Calculated properties

MnAu2 (Immm), on the lattice of MnPt2; r2SCAN meta-GGA; average distance from each atom to its closest neighbor 2.716 angstrom; ⟨d⟩ from the Au site to its 12 NNs 2.782 angstrom